Simulation summary

crystal, symmetry, system, functional, remark, 3D migration barrier of interstitial H (HSE06) [eV]
monoclinic ScGaO3, C2/m, "ion: H, by: interstitial, directions: 3", "HSE06 (on a learned potential's structures, which DFT didn't relax again where its forces were small, with any size correction from that potential's own relaxations, and in HSE06's lattice)", -, 1.499
tetragonal SrNd2Al2O7, I4/mmm, -, "HSE06 (on a learned potential's structures, which DFT didn't relax again where its forces were small, with any size correction from that potential's own relaxations, and in HSE06's lattice)", -, 1.055
Ba2HfTiO6, P4mm, -, "HSE06 (on a learned potential's structures, which DFT didn't relax again where its forces were small, with any size correction from that potential's own relaxations, and in HSE06's lattice)", -, 0.648
orthorhombic CrVO4, Cmcm, -, "HSE06 (on a learned potential's structures, which DFT didn't relax again where its forces were small, with any size correction from that potential's own relaxations, and in HSE06's lattice)", -, 1.533
cubic double perovskite barium magnesium tungstate, -, -, "HSE06 (on a learned potential's structures, which DFT didn't relax again where its forces were small, with any size correction from that potential's own relaxations, and in HSE06's lattice)", -, 0.761
orthorhombic perovskite lanthanum gallate, -, -, "HSE06 (on a learned potential's structures, which DFT didn't relax again where its forces were small, with any size correction from that potential's own relaxations, and in HSE06's lattice)", -, 0.466
triclinic AlVO4 (aluminum vanadate), P-1, -, "HSE06 (on a learned potential's structures, which DFT didn't relax again where its forces were small, with any size correction from that potential's own relaxations, and in HSE06's lattice)", -, 0.777
normal spinel magnesium aluminate, -, -, "a search for hops corrected in HSE06 (with a learned potential, which alone relaxed some or all structures)", -, 0.299
monoclinic GdY3Fe4O12, Pm, -, "HSE06 (on a learned potential's structures, which DFT didn't relax again where its forces were small, with any size correction from that potential's own relaxations, and in HSE06's lattice)", -, 0.617
monoclinic indium tantalate, -, -, "a search for hops corrected in HSE06 (with a learned potential, which alone relaxed some or all structures)", -, 0.915
CrTaO4, I41md, -, "HSE06 (on a learned potential's structures, which DFT didn't relax again where its forces were small, with any size correction from that potential's own relaxations, and in HSE06's lattice)", -, 1.122
monoclinic ScV3O9, C2/c, -, "a search for hops corrected in HSE06 (with a learned potential, which alone relaxed some or all structures)", -, 0.625
orthorhombic SnVO4, Cmmm, -, "HSE06 (on a learned potential's structures, which DFT didn't relax again where its forces were small, with any size correction from that potential's own relaxations, and in HSE06's lattice)", -, 1.585
ScNb3O9, C2/c, -, "a search for hops corrected in HSE06 (with a learned potential, which alone relaxed some or all structures)", here with no correction for the supercell's size, 0.754
orthorhombic Dy3GaO6, Cmc21, -, "HSE06 (on a learned potential's structures, which DFT didn't relax again where its forces were small, with any size correction from that potential's own relaxations, and in HSE06's lattice)", -, 0.711
Ca2MnTaO6, P-1, -, "a search for hops corrected in HSE06 (with a learned potential, which alone relaxed some or all structures)", -, 0.663